Simulation summary

Task: estimate the r²SCAN result for LaPd4Cu2 in I4/mmm.
Answer: average volume of lanthanum atoms by Bader partitioning 18.9 Å3, average volume of palladium atoms by Bader partitioning 17.8 Å3 and average volume of copper atoms by Bader partitioning 12.8 Å3

Q: What does r2SCAN+rVV10 give for C10H14Cl4CoN4 in C2/c?
A: The average volume of cobalt atoms by Bader partitioning is 12.7 Å3, the average volume of carbon atoms by Bader partitioning is 10.1 Å3, the average volume of nitrogen atoms by Bader partitioning is 14.8 Å3, the average volume of hydrogen atoms by Bader partitioning is 4.8 Å3 and the average volume of chlorine atoms by Bader partitioning is 33.3 Å3.

Task: estimate the r²SCAN result for Mn2RhAu in Pmmm.
Answer: average volume of manganese atoms by Bader partitioning 11.0 Å3, average volume of rhodium atoms by Bader partitioning 17.5 Å3 and average volume of gold atoms by Bader partitioning 20.2 Å3

Task: estimate the r²SCAN result for HfNb2As in Cmcm.
Answer: average volume of hafnium atoms by Bader partitioning 16.4 Å3, average volume of niobium atoms by Bader partitioning 18.5 Å3 and average volume of arsenic atoms by Bader partitioning 20.0 Å3

Task: estimate the r2SCAN+U result for Sr3Fe2TcO9 in C2/m.
Answer: average volume of strontium atoms by Bader partitioning 15.6 Å3, average volume of iron atoms by Bader partitioning 7.3 Å3, average volume of technetium atoms by Bader partitioning 8.7 Å3 and average volume of oxygen atoms by Bader partitioning 12.4 Å3

Task: estimate the r²SCAN result for Sc4Pt2AgAu in R-3m.
Answer: average volume of scandium atoms by Bader partitioning 10.7 Å3, average volume of platinum atoms by Bader partitioning 28.4 Å3, average volume of silver atoms by Bader partitioning 22.4 Å3 and average volume of gold atoms by Bader partitioning 26.4 Å3

Q: What does r²SCAN give for ZrTaCo2 in Amm2?
A: The average volume of zirconium atoms by Bader partitioning is 13.3 Å3, the average volume of tantalum atoms by Bader partitioning is 15.5 Å3 and the average volume of cobalt atoms by Bader partitioning is 15.8 Å3.

Task: estimate the r2SCAN+rVV10 result for La2Y2O in P4/mmm.
Answer: average volume of lanthanum atoms by Bader partitioning 31.2 Å3, average volume of yttrium atoms by Bader partitioning 28.3 Å3 and average volume of oxygen atoms by Bader partitioning 13.4 Å3

Q: What does r²SCAN give for Mg6Rh5Ir in Immm?
A: The average volume of magnesium atoms by Bader partitioning is 5.1 Å3, the average volume of rhodium atoms by Bader partitioning is 23.9 Å3 and the average volume of iridium atoms by Bader partitioning is 27.0 Å3.

Task: estimate the r²SCAN result for Sr2IrCu3Ga4 in P-4m2.
Answer: average volume of strontium atoms by Bader partitioning 18.1 Å3, average volume of iridium atoms by Bader partitioning 24.8 Å3, average volume of copper atoms by Bader partitioning 17.7 Å3 and average volume of gallium atoms by Bader partitioning 18.4 Å3

Q: What does r²SCAN give for Zr2Cu2Al in Cmmm?
A: The average volume of zirconium atoms by Bader partitioning is 15.8 Å3, the average volume of copper atoms by Bader partitioning is 17.4 Å3 and the average volume of aluminum atoms by Bader partitioning is 18.0 Å3.

Task: estimate the r²SCAN result for KAgPd2F8 in P2/m.
Answer: average volume of potassium atoms by Bader partitioning 18.1 Å3, average volume of silver atoms by Bader partitioning 19.0 Å3, average volume of palladium atoms by Bader partitioning 13.5 Å3 and average volume of fluorine atoms by Bader partitioning 15.2 Å3

Task: estimate the r²SCAN result for Sc4SiC2Bi in P-6m2.
Answer: average volume of scandium atoms by Bader partitioning 10.7 Å3, average volume of silicon atoms by Bader partitioning 28.3 Å3, average volume of carbon atoms by Bader partitioning 18.2 Å3 and average volume of bismuth atoms by Bader partitioning 33.5 Å3

Task: estimate the r2SCAN+U result for Sr2YMn2GaO7 in Ima2.
Answer: average volume of strontium atoms by Bader partitioning 17.0 Å3, average volume of yttrium atoms by Bader partitioning 12.8 Å3, average volume of manganese atoms by Bader partitioning 10.7 Å3, average volume of gallium atoms by Bader partitioning 9.5 Å3 and average volume of oxygen atoms by Bader partitioning 14.9 Å3

Q: What does r²SCAN give for Ba6RhPdAu in P-31c?
A: The average volume of barium atoms by Bader partitioning is 42.9 Å3, the average volume of rhodium atoms by Bader partitioning is 44.1 Å3, the average volume of palladium atoms by Bader partitioning is 44.1 Å3 and the average volume of gold atoms by Bader partitioning is 53.3 Å3.

Task: estimate the r2SCAN+rVV10 result for Ca5Zn2Bi5 in C2/m.
Answer: average volume of calcium atoms by Bader partitioning 15.8 Å3, average volume of zinc atoms by Bader partitioning 20.9 Å3 and average volume of bismuth atoms by Bader partitioning 45.3 Å3